GaIrCaSrO6 (Cm, #8) by r2SCAN meta-GGA -> average volume per atom 11.7 Å3/atom
Pb4Pt4PdNi3 (Cm, #8) by r2SCAN meta-GGA -> mass density 14.74 g/cm3, mean distance to the closest neighbouring atom 2.660 Å, a 7.994 Å, lattice parameter b 8.013 Å, unit-cell parameter c 7.760 Å, lattice angle β of the conventional cell 120.9 deg
L12 Pd3Cr by mBEEF -> computed band gap E_g 0.00 eV
Mg2Si (Pnma), +1.6% uniaxial strain along [001], other dimensions held by r2SCAN meta-GGA -> computed band gap E_g 0.00 eV; vs expt.: unstrained Mg2Si (antifluorite, Fm-3m): band gap 0.78 eV (indirect, extrapolated to 0 K, electrical measurements)
Ni2Co3Mo5 (Cm, #8), at 10 GPa by HSE06 hybrid DFT -> DOS within ~0.2 eV of E_F 0.647 states/eV per atom
C12H9NOS2 (P21/c, #14), at 2 GPa by rVV10 (remark: doubtful: the cell isn't fully relaxed) -> electron effective mass m* 3.54 m_e
ZrIr6Al (P4/mmm) by r2SCAN meta-GGA -> E_f -0.59 eV/atom
CuPd7 (Fm-3m, #225) by SevenNet-0 (machine-learned potential) -> modulus of rigidity (Hill average) 39.71 GPa, VRH Young's modulus 110.3 GPa, C11 188.9 GPa, C12 152.8 GPa, C44 66.76 GPa, Poisson's ratio (Hill) 0.389
WSc6O12 (R-3, #148), +2.4% biaxial strain in the (0001) plane by HSE06 hybrid DFT (remark: doubtful: two programs disagree under PBEsol) -> strain energy 11.84 meV/atom
PtSnO4 (Cmmm, #65), +1.5% biaxial strain in the (100) plane, other dimensions held by HSE06 hybrid DFT -> computed band gap E_g 1.33 eV
SnGa2ZnO6 (R3, #146), +2% uniaxial strain along [11-20] by PET-MAD-S 1.6 (machine-learned potential) -> strain energy 3.080 meV/atom, applied uniaxial stress (σ > 0 for tension) 4.771 GPa
NbGaBa2O6 (P4/mmm, #123), -2.4% uniaxial strain along [100] by GW (G₀W₀@PBEsol) -> computed band gap E_g 2.37 eV